Relaxed structures from a DFT study of a Ga vacancy near the interface of pseudomorphic Al0.25Ga0.75N on GaN(0001)

They can include metastable forms and reference structures, such as a clean host or a free molecule. Learned potentials proposed many of the starting structures, and made any amorphous part.

A periodic cell (Al20Ga139N160, charge -1), relaxed in r2SCAN:
319
Lattice="12.7344 0 0 0 11.0283 0 0 0 25.7721" pbc="T T T"
N 0.001 1.839 0.717
N 3.183 1.837 0.67
N 6.367 1.836 0.717
N 9.552 1.833 0.672
N 1.591 4.593 0.717
N 4.775 4.594 0.717
N 7.958 4.592 0.696
N 11.148 4.594 0.718
N 0.001 7.351 0.672
N 3.183 7.354 0.717
N 6.365 7.352 0.67
N 9.553 7.353 0.715
N 1.593 10.108 0.717
N 4.773 10.107 0.716
N 7.961 10.105 0.715
N 11.142 10.106 0.717
Ga 1.597 0.921 1.337
Ga 4.77 0.921 1.336
Ga 7.964 0.919 1.334
Ga 11.138 0.92 1.336
Ga 0 3.675 1.348
Ga 3.184 3.669 1.336
Ga 6.372 3.677 1.337
Ga 9.547 3.671 1.324
Ga 1.587 6.435 1.337
Ga 4.781 6.435 1.335
Ga 7.954 6.43 1.324
Ga 11.147 6.435 1.335
Ga 0 9.183 1.337
Ga 3.184 9.189 1.348
Ga 6.367 9.183 1.335
Ga 9.55 9.188 1.347
N 1.593 0.919 3.295
N 4.772 0.919 3.295
N 7.96 0.919 3.294
N 11.141 0.919 3.295
N 0 3.675 3.303
N 3.183 3.673 3.295
N 6.367 3.676 3.296
N 9.55 3.673 3.288
N 1.589 6.433 3.296
N 4.776 6.434 3.294
N 7.957 6.433 3.288
N 11.144 6.434 3.294
N 0 9.187 3.295
N 3.183 9.189 3.303
N 6.367 9.187 3.294
N 9.55 9.189 3.302
Ga 0 1.836 3.93
Ga 3.183 1.837 3.933
Ga 6.367 1.838 3.926
Ga 9.55 1.838 3.93
Ga 1.592 4.595 3.93
Ga 4.776 4.594 3.927
Ga 7.96 4.595 3.925
Ga 11.14 4.594 3.926
Ga 9.549 7.349 3.926
Ga -0.001 7.351 3.933
Ga 3.184 7.35 3.93
Ga 6.368 7.35 3.93
Ga 1.591 10.109 3.93
Ga 4.776 10.109 3.929
Ga 7.958 10.109 3.928
Ga 11.143 10.109 3.929
N -0.001 1.837 5.886
N 3.183 1.837 5.888
N 6.366 1.837 5.884
N 9.55 1.838 5.886
N 1.591 4.595 5.886
N 4.774 4.595 5.884
N 7.959 4.595 5.882
N 11.141 4.595 5.884
N -0.001 7.352 5.888
N 3.183 7.352 5.886
N 6.367 7.352 5.885
N 9.55 7.351 5.884
N 1.591 10.109 5.886
N 4.775 10.109 5.886
N 7.958 10.109 5.885
N 11.142 10.109 5.886
Ga 1.59 0.918 6.524
Ga 4.775 0.918 6.522
Ga 7.958 0.919 6.521
Ga 11.142 0.918 6.523
Ga 3.183 3.676 6.523
Ga 6.367 3.676 6.521
Ga 9.55 3.676 6.521
Ga 12.733 3.676 6.522
Ga 1.591 6.433 6.523
Ga 4.774 6.432 6.522
Ga 7.959 6.432 6.521
Ga 11.141 6.432 6.522
Ga -0.001 9.19 6.524
Ga 3.183 9.19 6.523
Ga 6.366 9.19 6.521
Ga 9.55 9.189 6.522
N 1.59 0.919 8.477
N 4.774 0.919 8.476
N 7.957 0.919 8.475
N 11.141 0.919 8.476
N 3.182 3.676 8.476
N 6.366 3.676 8.476
N 9.549 3.676 8.474
N 12.733 3.676 8.478
N 1.59 6.433 8.476
N 4.773 6.433 8.475
N 7.958 6.433 8.474
N 11.141 6.433 8.475
N 3.182 9.191 8.479
N 6.365 9.191 8.475
N 9.55 9.19 8.477
N 12.733 9.191 8.477
Ga 3.182 1.838 9.114
Ga 6.366 1.837 9.116
Ga 9.549 1.838 9.114
Ga 12.733 1.837 9.118
Ga 1.591 4.596 9.117
Ga 4.773 4.596 9.116
Ga 7.959 4.596 9.115
Ga 11.14 4.596 9.116
Ga 3.182 7.351 9.116
Ga 6.366 7.352 9.113
Ga 9.549 7.351 9.116
Ga 12.733 7.352 9.114
Ga 1.589 10.11 9.118
Ga 4.775 10.11 9.117
Ga 7.957 10.11 9.115
Ga 11.142 10.11 9.117
N 3.181 1.838 11.064
N 6.365 1.835 11.068
N 9.55 1.838 11.062
N 12.733 1.836 11.07
N 1.592 4.597 11.069
N 4.771 4.596 11.067
N 7.96 4.596 11.066
N 11.139 4.596 11.068
N 9.549 7.35 11.068
N 3.18 7.351 11.068
N 6.366 7.353 11.062
N 12.733 7.353 11.064
N 1.587 10.112 11.072
N 4.776 10.111 11.069
N 7.955 10.11 11.066
N 11.143 10.111 11.07
Ga 1.591 0.921 11.716
Ga 4.771 0.92 11.713
Ga 7.959 0.919 11.712
Ga 11.139 0.92 11.715
Ga 3.181 3.675 11.713
Ga 6.367 3.677 11.701
Ga 9.548 3.675 11.713
Ga 12.732 3.676 11.704
Ga 1.588 6.435 11.714
Ga 4.774 6.436 11.709
Ga 7.955 6.433 11.713
Ga 11.142 6.434 11.712
Ga 3.182 9.191 11.704
Ga 6.366 9.189 11.713
Ga 9.548 9.19 11.703
Ga 12.732 9.189 11.715
N 6.366 3.677 13.642
N 12.732 3.676 13.645
N 3.18 9.192 13.647
N 9.547 9.191 13.644
N 1.62 0.939 13.672
N 4.74 0.938 13.667
N 7.989 0.935 13.663
N 11.11 0.937 13.669
N 3.179 3.641 13.666
N 9.548 3.64 13.665
N 1.558 6.452 13.669
N 4.802 6.455 13.66
N 7.925 6.45 13.665
N 11.173 6.452 13.664
N 6.364 9.157 13.666
N 12.732 9.156 13.671
Al 3.183 1.841 14.282
Ga 6.367 1.838 14.288
Al 9.546 1.839 14.28
Ga 12.73 1.84 14.297
Ga 1.589 4.595 14.294
Ga 4.773 4.599 14.285
Ga 7.959 4.595 14.299
Ga 11.138 4.596 14.294
Ga 3.182 7.354 14.293
Al 6.364 7.352 14.276
Ga 9.548 7.351 14.292
Al 12.731 7.352 14.28
Ga 1.589 10.111 14.294
Ga 4.774 10.111 14.296
Ga 7.957 10.108 14.297
Ga 11.137 10.109 14.295
N 3.183 1.843 16.172
N 9.544 1.835 16.162
N 6.369 1.869 16.229
N 12.728 1.876 16.249
N 1.558 4.579 16.244
N 4.798 4.588 16.225
N 7.927 4.578 16.245
N 11.172 4.582 16.236
N -0.001 7.355 16.169
N 3.178 7.393 16.244
N 6.357 7.353 16.156
N 9.554 7.386 16.233
N 1.619 10.096 16.247
N 4.74 10.095 16.245
N 7.986 10.087 16.248
N 11.107 10.091 16.246
Al 3.181 9.194 16.85
Ga 1.596 0.929 16.856
Ga 4.774 0.93 16.861
Ga 7.963 0.924 16.856
Ga 11.123 0.927 16.86
Ga 3.189 3.677 16.858
Al 6.362 3.681 16.853
Ga 9.537 3.675 16.889
Al 12.725 3.681 16.853
Ga 1.582 6.438 16.853
Ga 4.782 6.439 16.852
Ga 7.946 6.428 16.88
Ga 11.143 6.435 16.853
Ga 6.362 9.174 16.86
Al 9.545 9.181 16.854
Ga 12.73 9.184 16.854
N 6.194 3.59 18.676
N 0.021 3.681 18.744
N 7.913 6.651 18.748
N 3.174 9.192 18.74
N 9.561 9.198 18.743
N 1.624 0.941 18.812
N 4.732 0.931 18.812
N 7.989 0.928 18.81
N 11.117 0.914 18.814
N 9.736 3.527 18.765
N 3.168 3.648 18.811
N 1.557 6.457 18.81
N 4.794 6.462 18.807
N 11.182 6.455 18.808
N 0.006 9.148 18.81
N 6.341 9.173 18.813
Al 3.187 1.848 19.411
Al 9.547 1.824 19.425
Ga 12.727 1.849 19.411
Ga 6.382 1.867 19.417
Ga 1.587 4.601 19.42
Ga 4.804 4.606 19.42
Ga 11.134 4.597 19.423
Ga 9.538 7.332 19.415
Ga 3.18 7.362 19.414
Al 6.357 7.357 19.414
Al 12.733 7.35 19.414
Ga 1.596 10.11 19.414
Ga 4.758 10.114 19.418
Ga 7.958 10.097 19.41
Ga 11.141 10.091 19.421
N 3.183 1.841 21.303
N 9.556 1.822 21.314
N 0.002 7.351 21.305
N 6.359 7.357 21.306
N 0.001 1.876 21.374
N 6.366 1.867 21.377
N 1.561 4.579 21.378
N 4.803 4.58 21.379
N 11.189 4.578 21.379
N 3.182 7.391 21.376
N 9.559 7.393 21.374
N 1.624 10.091 21.375
N 4.737 10.09 21.378
N 7.991 10.086 21.374
N 11.115 10.085 21.379
N 7.94 4.569 21.57
Ga 9.549 3.67 21.948
Ga 7.956 6.42 21.937
Ga 1.599 0.925 21.972
Ga 4.77 0.923 21.971
Ga 7.965 0.922 21.974
Ga 11.138 0.919 21.976
Al 0.002 3.676 21.976
Ga 3.187 3.672 21.973
Al 6.373 3.676 21.957
Ga 1.586 6.437 21.976
Ga 4.785 6.436 21.975
Ga 11.146 6.434 21.975
Ga 0.001 9.179 21.976
Al 3.182 9.19 21.977
Ga 6.366 9.181 21.972
Al 9.55 9.186 21.973
N 1.627 0.938 23.933
N 4.737 0.936 23.934
N 7.994 0.936 23.937
N 11.113 0.933 23.937
N 3.181 3.634 23.935
N 9.571 3.624 23.944
N 0.005 3.673 23.873
N 6.35 3.664 23.877
N 1.557 6.452 23.937
N 4.808 6.453 23.937
N 7.924 6.468 23.936
N 11.18 6.452 23.937
N 0.002 9.147 23.936
N 3.181 9.188 23.872
N 6.364 9.153 23.935
N 9.553 9.191 23.87
Ga 0.001 1.841 24.532
Al 3.184 1.837 24.54
Ga 6.366 1.839 24.53
Al 9.555 1.834 24.539
Ga 1.589 4.591 24.532
Ga 4.778 4.591 24.531
Ga 7.959 4.591 24.486
Ga 11.148 4.589 24.53
Al 0 7.35 24.543
Ga 3.184 7.355 24.532
Al 6.369 7.353 24.537
Ga 9.549 7.355 24.526
Ga 1.595 10.107 24.532
Ga 4.771 10.107 24.53
Ga 7.963 10.105 24.529
Ga 11.14 10.104 24.532

A periodic cell (Al20Ga139N160, charge +1, net moment 2 μB), relaxed in r2SCAN:
319
Lattice="12.7344 0 0 0 11.0283 0 0 0 25.7721" pbc="T T T"
N 9.531 1.838 0.635
N 6.354 7.338 0.65
N 3.163 1.827 0.67
N 6.348 1.831 0.704
N 12.714 1.83 0.702
N 1.565 4.585 0.709
N 4.756 4.584 0.708
N 7.936 4.584 0.686
N 11.114 4.581 0.674
N 3.164 7.344 0.712
N 9.525 7.34 0.686
N 12.711 7.341 0.656
N 1.574 10.098 0.71
N 4.757 10.095 0.713
N 7.944 10.097 0.705
N 11.119 10.098 0.699
Ga 1.575 0.913 1.34
Ga 4.752 0.912 1.34
Ga 7.95 0.916 1.327
Ga 11.114 0.915 1.325
Ga 3.16 3.661 1.339
Ga 6.348 3.667 1.346
Ga 9.529 3.662 1.328
Ga 12.706 3.668 1.338
Ga 1.564 6.427 1.339
Ga 4.764 6.428 1.336
Ga 7.936 6.423 1.333
Ga 11.124 6.421 1.322
Ga 6.352 9.171 1.337
Ga 9.533 9.176 1.342
Ga 12.713 9.175 1.334
Ga 3.164 9.181 1.354
N 1.58 0.915 3.292
N 4.763 0.915 3.292
N 7.95 0.915 3.282
N 11.126 0.915 3.281
N 3.171 3.67 3.291
N 6.356 3.671 3.294
N 9.537 3.669 3.281
N 12.718 3.672 3.289
N 1.577 6.43 3.29
N 4.767 6.43 3.289
N 7.945 6.427 3.284
N 11.13 6.427 3.278
N 3.172 9.185 3.301
N 6.357 9.181 3.289
N 9.539 9.182 3.291
N 12.721 9.183 3.287
Ga 3.172 1.833 3.935
Ga 6.358 1.832 3.929
Ga 9.539 1.834 3.93
Ga 12.72 1.833 3.926
Ga 1.579 4.59 3.928
Ga 4.763 4.591 3.93
Ga 7.949 4.59 3.93
Ga 11.128 4.591 3.926
Ga 3.173 7.346 3.932
Ga 6.357 7.346 3.935
Ga 9.54 7.345 3.927
Ga 12.72 7.347 3.93
Ga 1.579 10.105 3.931
Ga 4.767 10.104 3.932
Ga 7.949 10.105 3.927
Ga 11.131 10.106 3.925
N 3.181 1.838 5.888
N 6.364 1.838 5.884
N 9.546 1.838 5.883
N 12.73 1.838 5.882
N 1.588 4.594 5.884
N 4.772 4.595 5.886
N 7.956 4.595 5.884
N 11.137 4.595 5.882
N 3.181 7.351 5.886
N 6.364 7.352 5.888
N 9.547 7.351 5.882
N 12.73 7.351 5.884
N 1.589 10.109 5.886
N 4.773 10.109 5.887
N 7.955 10.11 5.883
N 11.138 10.11 5.881
Ga 1.589 0.919 6.522
Ga 4.774 0.919 6.525
Ga 7.956 0.919 6.523
Ga 11.139 0.919 6.52
Ga 3.181 3.676 6.524
Ga 6.364 3.676 6.524
Ga 9.547 3.676 6.522
Ga 12.731 3.676 6.521
Ga 1.589 6.432 6.522
Ga 4.773 6.432 6.526
Ga 7.956 6.433 6.524
Ga 11.139 6.433 6.521
Ga 3.182 9.19 6.524
Ga 6.365 9.191 6.525
Ga 9.547 9.19 6.521
Ga 12.731 9.191 6.52
N 1.598 0.924 8.479
N 4.781 0.924 8.482
N 7.962 0.924 8.479
N 11.146 0.924 8.476
N 0.006 3.681 8.479
N 3.191 3.681 8.481
N 6.372 3.681 8.483
N 9.554 3.68 8.479
N 1.599 6.437 8.479
N 4.781 6.436 8.483
N 7.963 6.437 8.482
N 11.146 6.437 8.478
N 0.005 9.195 8.476
N 3.19 9.194 8.484
N 6.371 9.194 8.483
N 9.553 9.195 8.48
Ga 0.006 1.841 9.112
Ga 3.191 1.843 9.117
Ga 6.373 1.843 9.119
Ga 9.555 1.842 9.114
Ga 1.601 4.599 9.115
Ga 4.781 4.6 9.12
Ga 7.965 4.6 9.117
Ga 11.147 4.599 9.113
Ga 0.007 7.357 9.108
Ga 3.191 7.356 9.117
Ga 6.372 7.357 9.118
Ga 9.556 7.356 9.114
Ga 1.597 10.115 9.113
Ga 4.782 10.117 9.119
Ga 7.962 10.116 9.117
Ga 11.149 10.115 9.111
N 0.015 1.843 11.07
N 3.201 1.848 11.076
N 6.38 1.85 11.08
N 9.56 1.847 11.071
N 1.613 4.603 11.075
N 4.79 4.605 11.083
N 7.974 4.606 11.079
N 11.154 4.603 11.072
N 0.015 7.361 11.064
N 3.201 7.358 11.079
N 6.379 7.361 11.079
N 9.562 7.359 11.076
N 1.604 10.12 11.072
N 4.792 10.125 11.081
N 7.966 10.123 11.078
N 11.158 10.12 11.069
Ga 1.608 0.93 11.709
Ga 4.792 0.934 11.722
Ga 7.969 0.934 11.718
Ga 11.155 0.93 11.705
Ga 0.017 3.683 11.694
Ga 3.202 3.684 11.719
Ga 6.383 3.687 11.711
Ga 9.565 3.683 11.71
Ga 1.605 6.442 11.706
Ga 4.79 6.439 11.719
Ga 7.971 6.442 11.711
Ga 11.161 6.442 11.7
Ga 0.014 9.198 11.703
Ga 3.198 9.201 11.7
Ga 6.379 9.199 11.713
Ga 9.563 9.204 11.691
N 0.026 3.687 13.642
N 9.567 9.21 13.645
N 1.647 0.951 13.673
N 4.777 0.96 13.695
N 7.998 0.957 13.686
N 11.131 0.951 13.665
N 3.217 3.656 13.689
N 6.397 3.696 13.67
N 9.569 3.654 13.675
N 1.584 6.462 13.669
N 4.828 6.456 13.694
N 7.949 6.463 13.688
N 11.197 6.463 13.663
N 0.02 9.167 13.665
N 3.206 9.205 13.653
N 6.384 9.166 13.683
Ga 0.02 1.85 14.282
Al 9.572 1.85 14.276
Al 3.206 1.851 14.282
Ga 6.392 1.871 14.327
Ga 1.615 4.606 14.283
Ga 4.81 4.6 14.319
Ga 7.991 4.604 14.299
Ga 11.169 4.603 14.28
Al 0.024 7.365 14.262
Ga 3.201 7.367 14.283
Al 6.386 7.366 14.269
Ga 9.583 7.372 14.253
Ga 1.61 10.123 14.282
Ga 4.794 10.129 14.291
Ga 7.976 10.129 14.284
Ga 11.166 10.126 14.277
N 9.57 1.842 16.158
N 0.023 1.883 16.239
N 3.211 1.851 16.179
N 1.598 4.588 16.242
N 11.212 4.591 16.224
N 0.029 7.365 16.158
N 3.209 7.405 16.245
N 6.392 7.367 16.194
N 9.594 7.415 16.233
N 1.643 10.104 16.241
N 8.005 10.109 16.246
N 11.136 10.101 16.234
N 6.403 1.946 16.32
N 4.867 4.582 16.307
N 7.982 4.619 16.293
N 4.77 10.12 16.257
Ga 1.616 0.933 16.845
Ga 11.156 0.935 16.843
Al 0.028 3.684 16.839
Ga 1.607 6.444 16.836
Ga 4.788 6.448 16.844
Ga 11.19 6.433 16.819
Ga 8.009 6.473 16.753
Ga 0.021 9.193 16.836
Al 3.202 9.211 16.839
Ga 6.387 9.212 16.844
Al 9.575 9.22 16.824
Ga 7.997 0.945 16.855
Ga 4.8 0.957 16.864
Ga 3.211 3.677 16.852
Al 6.458 3.749 16.948
Ga 9.609 3.667 16.913
N 0.05 3.678 18.726
N 3.199 9.207 18.733
N 9.556 9.193 18.718
N 1.646 0.94 18.803
N 8.007 0.925 18.81
N 11.142 0.891 18.797
N 4.787 0.98 18.825
N 9.697 3.539 18.77
N 3.212 3.638 18.811
N 11.186 6.444 18.776
N 1.571 6.45 18.797
N 4.797 6.454 18.802
N 0.019 9.136 18.795
N 6.375 9.145 18.804
N 6.507 3.808 18.999
Ga 0.005 1.847 19.392
Al 3.195 1.84 19.419
Al 9.586 1.834 19.377
Ga 1.593 4.589 19.409
Ga 11.134 4.554 19.369
Al 0.013 7.344 19.398
Ga 3.16 7.382 19.41
Al 6.259 7.39 19.441
Ga 9.63 7.388 19.376
Ga 1.6 10.113 19.406
Ga 4.771 10.133 19.414
Ga 7.975 10.103 19.411
Ga 11.169 10.095 19.405
Ga 6.433 1.839 19.476
Ga 4.729 4.626 19.467
N 7.378 4.759 19.698
N 7.695 4.533 21.096
N 3.162 1.825 21.305
N 9.525 1.794 21.273
N 11.138 4.566 21.337
N 6.332 7.343 21.284
N 9.504 7.349 21.309
N 12.71 7.338 21.284
N 6.336 1.827 21.404
N 12.712 1.862 21.354
N 1.522 4.568 21.364
N 4.729 4.57 21.396
N 3.158 7.383 21.363
N 1.606 10.079 21.362
N 4.722 10.071 21.364
N 7.973 10.068 21.36
N 11.089 10.06 21.358
Ga 9.509 3.634 21.828
Ga 7.902 6.406 21.907
Ga 11.13 6.409 21.949
Ga 1.57 0.91 21.971
Ga 4.729 0.891 21.991
Ga 7.954 0.896 21.983
Ga 11.12 0.902 21.96
Ga 3.117 3.648 21.995
Al 6.245 3.614 21.974
Al 12.696 3.66 21.958
Ga 1.557 6.423 21.974
Ga 4.735 6.425 21.994
Al 3.158 9.18 21.977
Ga 6.349 9.183 21.979
Al 9.526 9.17 21.958
Ga 12.718 9.166 21.971
N 9.489 3.633 23.82
N 6.334 3.662 23.844
N 12.7 3.663 23.849
N 9.525 9.165 23.844
N 1.6 0.926 23.924
N 4.712 0.921 23.937
N 7.969 0.917 23.926
N 11.081 0.925 23.912
N 3.148 3.621 23.939
N 1.531 6.441 23.923
N 4.782 6.443 23.93
N 7.893 6.418 23.858
N 11.148 6.443 23.899
N 6.346 9.132 23.922
N 12.712 9.137 23.921
N 3.161 9.178 23.864
Ga 6.343 1.822 24.531
Al 9.523 1.835 24.506
Ga 12.707 1.83 24.526
Ga 1.549 4.581 24.536
Ga 4.744 4.58 24.537
Ga 7.924 4.572 24.512
Ga 11.099 4.576 24.489
Ga 3.153 7.348 24.54
Al 6.346 7.333 24.528
Ga 9.522 7.333 24.509
Al 12.707 7.34 24.534
Ga 1.571 10.096 24.534
Ga 4.747 10.089 24.542
Ga 7.945 10.087 24.532
Ga 11.114 10.092 24.523
Al 3.154 1.822 24.551

A periodic cell (Al20Ga139N160, charge +2, net moment 1 μB), relaxed in r2SCAN:
319
Lattice="12.7344 0 0 0 11.0283 0 0 0 25.7721" pbc="T T T"
N -0.001 1.839 0.716
N 3.183 1.837 0.672
N 6.366 1.838 0.719
N 9.55 1.836 0.673
N 1.589 4.593 0.717
N 4.776 4.593 0.719
N 7.957 4.593 0.712
N 11.144 4.593 0.718
N -0.001 7.351 0.673
N 3.182 7.353 0.718
N 6.366 7.351 0.672
N 9.55 7.353 0.717
N 1.593 10.108 0.716
N 4.773 10.107 0.717
N 7.96 10.107 0.718
N 11.14 10.107 0.717
Ga 1.597 0.921 1.341
Ga 4.768 0.92 1.342
Ga 7.964 0.92 1.343
Ga 11.138 0.92 1.341
Ga 3.182 3.668 1.342
Ga 9.55 3.669 1.341
Ga 1.586 6.435 1.342
Ga 4.779 6.436 1.342
Ga 7.953 6.434 1.341
Ga 11.148 6.435 1.342
Ga 0 9.184 1.341
Ga 6.366 9.184 1.342
Ga 0.001 3.674 1.353
Ga 6.367 3.675 1.352
Ga 3.182 9.19 1.353
Ga 9.551 9.19 1.354
N 1.591 0.92 3.296
N 4.771 0.92 3.297
N 7.959 0.92 3.297
N 11.139 0.92 3.296
N 3.181 3.674 3.297
N 6.365 3.676 3.303
N 9.548 3.674 3.295
N 12.732 3.676 3.304
N 1.588 6.434 3.297
N 4.775 6.434 3.296
N 7.955 6.433 3.295
N 11.142 6.434 3.296
N 3.181 9.19 3.304
N 6.365 9.188 3.297
N 9.549 9.19 3.304
N 12.732 9.188 3.296
Ga 3.18 1.838 3.938
Ga 6.364 1.837 3.934
Ga 9.547 1.838 3.938
Ga 12.731 1.837 3.934
Ga 1.589 4.595 3.935
Ga 4.771 4.595 3.934
Ga 7.956 4.595 3.935
Ga 11.138 4.595 3.934
Ga 3.18 7.351 3.934
Ga 6.364 7.352 3.938
Ga 9.547 7.351 3.934
Ga 12.731 7.352 3.937
Ga 1.587 10.11 3.934
Ga 4.772 10.109 3.935
Ga 7.954 10.109 3.935
Ga 11.14 10.109 3.934
N -0.001 1.837 5.887
N 3.183 1.838 5.889
N 6.367 1.838 5.887
N 9.55 1.838 5.889
N 1.591 4.595 5.887
N 4.775 4.595 5.887
N 7.959 4.595 5.888
N 11.141 4.595 5.887
N -0.001 7.352 5.889
N 3.183 7.351 5.887
N 6.367 7.352 5.889
N 9.55 7.351 5.887
N 1.591 10.109 5.887
N 4.775 10.109 5.887
N 7.958 10.109 5.888
N 11.142 10.109 5.887
Ga 1.593 0.918 6.527
Ga 4.777 0.918 6.527
Ga 7.96 0.918 6.527
Ga 11.144 0.918 6.527
Ga 0.001 3.675 6.527
Ga 3.185 3.676 6.527
Ga 6.368 3.676 6.527
Ga 9.552 3.676 6.527
Ga 1.593 6.432 6.526
Ga 4.776 6.432 6.527
Ga 7.96 6.432 6.527
Ga 11.143 6.432 6.527
Ga 0.001 9.19 6.527
Ga 3.185 9.19 6.527
Ga 6.368 9.19 6.527
Ga 9.552 9.19 6.527
N 1.59 0.919 8.477
N 4.774 0.919 8.478
N 7.957 0.919 8.478
N 11.141 0.919 8.477
N 3.182 3.677 8.477
N 6.366 3.676 8.48
N 9.549 3.676 8.478
N 12.733 3.676 8.479
N 1.59 6.433 8.476
N 4.773 6.433 8.478
N 7.957 6.433 8.478
N 11.141 6.433 8.478
N 3.182 9.191 8.479
N 6.365 9.191 8.477
N 9.549 9.19 8.479
N 12.733 9.191 8.477
Ga 3.18 1.838 9.116
Ga 6.364 1.837 9.119
Ga 9.548 1.838 9.116
Ga 12.731 1.837 9.118
Ga 1.59 4.596 9.118
Ga 4.771 4.596 9.119
Ga 7.957 4.596 9.119
Ga 11.138 4.596 9.118
Ga 3.18 7.352 9.117
Ga 6.364 7.353 9.116
Ga 9.548 7.351 9.118
Ga 12.732 7.353 9.115
Ga 1.587 10.111 9.119
Ga 4.773 10.11 9.118
Ga 7.955 10.11 9.117
Ga 11.141 10.11 9.118
N -0.001 1.836 11.069
N 3.182 1.838 11.064
N 6.365 1.836 11.072
N 9.55 1.838 11.066
N 1.593 4.598 11.069
N 4.772 4.596 11.071
N 7.96 4.597 11.072
N 11.139 4.596 11.071
N 0 7.353 11.064
N 3.181 7.351 11.069
N 6.366 7.353 11.066
N 9.549 7.35 11.071
N 1.588 10.111 11.07
N 4.776 10.111 11.069
N 7.955 10.11 11.068
N 11.144 10.111 11.069
Ga 1.593 0.92 11.712
Ga 4.771 0.919 11.709
Ga 7.96 0.919 11.707
Ga 11.143 0.919 11.71
Ga 0.001 3.676 11.698
Ga 3.182 3.674 11.709
Ga 6.366 3.676 11.699
Ga 9.551 3.674 11.709
Ga 1.59 6.435 11.71
Ga 4.775 6.436 11.707
Ga 7.957 6.435 11.709
Ga 11.146 6.435 11.707
Ga 0 9.189 11.711
Ga 3.182 9.191 11.7
Ga 6.366 9.19 11.709
Ga 9.551 9.192 11.698
N 0.001 3.676 13.643
N 3.181 9.191 13.645
N 9.55 9.193 13.643
N 1.621 0.938 13.669
N 4.741 0.937 13.666
N 7.989 0.934 13.665
N 11.112 0.937 13.667
N 3.18 3.64 13.666
N 9.55 3.641 13.672
N 6.366 3.677 13.65
N 1.56 6.452 13.668
N 4.802 6.454 13.663
N 7.927 6.451 13.672
N 11.176 6.453 13.663
N -0.001 9.156 13.668
N 6.365 9.157 13.667
Ga -0.001 1.839 14.284
Al 3.181 1.839 14.272
Ga 6.365 1.831 14.273
Al 9.55 1.833 14.264
Ga 1.59 4.596 14.283
Ga 4.767 4.6 14.272
Ga 7.96 4.596 14.271
Ga 11.148 4.599 14.274
Al 0.001 7.354 14.27
Ga 3.18 7.355 14.284
Al 6.361 7.355 14.263
Ga 9.556 7.356 14.274
Ga 1.59 10.111 14.285
Ga 4.772 10.109 14.283
Ga 7.958 10.107 14.283
Ga 11.143 10.109 14.283
N 3.184 1.841 16.168
N 9.548 1.832 16.158
N 6.369 1.868 16.23
N 12.732 1.875 16.243
N 1.56 4.579 16.241
N 4.801 4.584 16.229
N 11.177 4.583 16.231
N 0.001 7.354 16.166
N 3.182 7.39 16.242
N 6.359 7.354 16.157
N 9.557 7.389 16.23
N 1.621 10.095 16.242
N 4.742 10.092 16.241
N 7.988 10.089 16.243
N 11.111 10.091 16.241
N 7.93 4.58 16.258
Ga 1.597 0.924 16.844
Ga 4.768 0.923 16.839
Ga 7.964 0.919 16.839
Ga 11.137 0.92 16.84
Al 0 3.677 16.835
Ga 3.181 3.672 16.84
Al 6.361 3.675 16.787
Ga 9.555 3.669 16.806
Ga 1.585 6.438 16.842
Ga 4.777 6.439 16.838
Ga 7.953 6.442 16.803
Ga 11.151 6.439 16.835
Ga 0.001 9.185 16.842
Al 3.18 9.193 16.839
Ga 6.362 9.184 16.839
Al 9.551 9.19 16.835
N 9.767 3.514 18.729
N 6.167 3.563 18.669
N 0.009 3.676 18.733
N 7.923 6.702 18.726
N 3.179 9.193 18.734
N 9.555 9.196 18.734
N 1.626 0.941 18.804
N 4.739 0.936 18.802
N 7.99 0.927 18.805
N 11.119 0.926 18.802
N 3.176 3.641 18.802
N 1.557 6.453 18.802
N 4.795 6.456 18.804
N 11.185 6.457 18.801
N 0.004 9.152 18.802
N 6.356 9.163 18.802
Ga 0.004 1.844 19.41
Al 3.181 1.841 19.409
Ga 6.376 1.799 19.436
Al 9.551 1.772 19.433
Ga 1.586 4.6 19.413
Ga 4.743 4.623 19.435
Ga 11.187 4.623 19.43
Al 0.01 7.359 19.41
Ga 3.168 7.367 19.412
Al 6.308 7.381 19.432
Ga 9.596 7.373 19.429
Ga 1.596 10.111 19.41
Ga 4.754 10.108 19.413
Ga 7.961 10.092 19.413
Ga 11.15 10.098 19.413
N 3.182 1.839 21.299
N 9.548 1.826 21.308
N 6.355 7.354 21.307
N 12.733 7.351 21.299
N 6.364 1.863 21.377
N 12.733 1.877 21.368
N 1.557 4.578 21.369
N 4.797 4.579 21.376
N 11.183 4.581 21.373
N 3.181 7.39 21.37
N 9.558 7.394 21.372
N 1.623 10.09 21.368
N 4.737 10.088 21.369
N 7.99 10.087 21.37
N 11.111 10.088 21.369
N 7.927 4.573 21.603
Ga 1.596 0.921 21.975
Ga 4.755 0.914 21.981
Ga 7.963 0.915 21.991
Ga 11.146 0.915 21.981
Al 6.315 3.645 21.989
Ga 9.592 3.644 21.978
Al 0.007 3.673 21.98
Ga 3.169 3.664 21.981
Ga 1.583 6.438 21.979
Ga 4.771 6.439 21.991
Ga 11.155 6.44 21.989
Ga 7.952 6.482 21.976
Ga 0.003 9.181 21.978
Al 3.178 9.189 21.978
Ga 6.361 9.191 21.983
Al 9.553 9.197 21.98
N 1.625 0.939 23.931
N 4.737 0.937 23.934
N 7.992 0.936 23.939
N 11.108 0.936 23.933
N 3.18 3.635 23.934
N 9.556 3.631 23.936
N -0.001 3.675 23.87
N 6.357 3.67 23.877
N 1.555 6.452 23.933
N 4.806 6.453 23.939
N 7.923 6.458 23.934
N 11.177 6.453 23.937
N -0.001 9.149 23.932
N 3.181 9.189 23.87
N 6.364 9.15 23.934
N 9.55 9.19 23.87
Ga 0 1.841 24.537
Al 3.18 1.837 24.546
Ga 6.364 1.832 24.543
Al 9.551 1.83 24.549
Ga 1.586 4.593 24.538
Ga 4.769 4.595 24.543
Ga 7.954 4.591 24.532
Ga 11.151 4.594 24.541
Al 0.001 7.353 24.547
Ga 3.178 7.358 24.539
Al 6.361 7.354 24.548
Ga 9.554 7.359 24.54
Ga 1.593 10.107 24.535
Ga 4.766 10.105 24.538
Ga 7.961 10.102 24.54
Ga 11.14 10.105 24.537
